crystal & system & theory & remark & result \\
\hline
non-crystalline In-Zn oxide of metal composition In:Zn = 2:1 & O atom (bonded to 2 In and 1 Zn; 3.61 Å from the defect) at an O vacancy holding two H (charge 0; as two H on metals; the missing O was bonded to 4 In; nearest metals In at 2.1 Å, In at 2.2 Å, In at 2.7 Å, In at 3.0 Å and In at 3.5 Å) & HSE06 on r²SCAN geometries & such values missed their lab check; a learned potential made the glass; the structure isn't a minimum in HSE06 & ¹⁷O NMR quadrupolar coupling parameter C_Q 5.40 MHz \\
amorphous InGaZnO4 (cooled at 270 K/ps) & O atom (bonded to 3 In and 1 Zn; 3.47 Å from the defect) at an O vacancy holding one H (charge -1; as H on metal; the missing O was bonded to 2 In and 2 Zn; nearest metals Zn at 1.8 Å, In at 2.1 Å, Zn at 2.1 Å, In at 2.4 Å and Ga at 3.3 Å) & DFT-r2SCAN & such values missed their lab check; a learned potential made the glass; it may ionize in a larger cell; metals trap two of the electrons, and in HSE06 such forms are almost never as stable as charge +1 & ¹⁷O NMR quadrupolar coupling parameter C_Q 3.66 MHz; quadrupolar asymmetry parameter η$_{Q}$ 0.54 \\
amorphous multicomponent oxide with In, Ga and Zn cations in a mole ratio of 3:1:2 & O atom (bonded to 2 In and 2 Zn at 1.93 to 2.19 Å), defect-free, quenched sample 2 & r²SCAN with semicore states & such values missed their lab check; a learned potential made the glass & ¹⁷O NMR quadrupolar coupling parameter C_Q -2.10 MHz \\
amorphous In-Ga oxide (In:Ga = 1:1) & O atom (bonded to 1 In and 2 Ga at 1.82 to 2.19 Å), defect-free, quenched sample 2 & LAK on r²SCAN geometries & such values missed their lab check; a learned potential made the glass & ¹⁷O NMR quadrupolar coupling parameter C_Q 4.61 MHz \\
Ga$_{2}$O$_{3}$ (amorphous) & O atom (bonded to 3 Ga; 2.68 Å from the defect) at an O vacancy holding two H (charge 0; as two H on metals; the missing O was bonded to 3 Ga; nearest metals Ga at 1.7 Å, Ga at 1.9 Å, Ga at 2.1 Å, Ga at 2.9 Å and Ga at 3.2 Å) & LAK on r²SCAN geometries & such values missed their lab check; a learned potential made the glass & ¹⁷O NMR quadrupolar coupling parameter C_Q 5.41 MHz \\
amorphous multicomponent oxide with In, Ga and Zn cations in a mole ratio of 4:2:3 & O atom (bonded to 3 In; 2.98 Å from the defect) at an O vacancy (charge 0; the missing O was bonded to 2 In and 1 Ga; nearest metals Ga at 1.6 Å, In at 1.8 Å, In at 1.9 Å, In at 3.1 Å and Ga at 3.3 Å) & HSE06 on r²SCAN geometries & such values missed their lab check; a learned potential made the glass & ¹⁷O NMR quadrupolar coupling parameter C_Q 4.70 MHz \\
amorphous multicomponent oxide with In, Ga and Zn cations in a mole ratio of 1:1:2 & O atom (neighbours Ga at 1.82 Å (which has 4 O), Ga at 1.82 Å (4 O), In at 2.21 Å (6 O); 2.55 Å from the defect) at an O vacancy holding one H (charge +1; as H on metal; the missing O was bonded to 1 Ga and 2 Zn; nearest metals Zn at 1.7 Å, Zn at 1.8 Å, Ga at 2.6 Å, Zn at 3.1 Å and Ga at 3.2 Å) & DFT-r2SCAN & such values missed their lab check; a learned potential made the glass; the sign means little, as η is near 1 & ¹⁷O NMR quadrupolar coupling parameter C_Q 5.28 MHz; quadrupolar asymmetry parameter η$_{Q}$ 0.92 \\
amorphous multicomponent oxide with In, Ga and Zn cations in a mole ratio of 2:2:1 & O atom (bonded to 2 In and 1 Ga; 2.94 Å from the defect) at interstitial H (charge -1; as a hydroxyl; nearest metals In at 2.6 Å, In at 2.8 Å, In at 2.9 Å, Ga at 3.0 Å and In at 3.1 Å) & HSE06 on r²SCAN geometries & such values missed their lab check; a learned potential made the glass; the structure isn't a minimum in HSE06; metals trap two of the electrons, and in HSE06 such forms are almost never as stable as charge +1; includes a lasting rearrangement of the glass & ¹⁷O NMR quadrupolar coupling parameter C_Q 4.84 MHz \\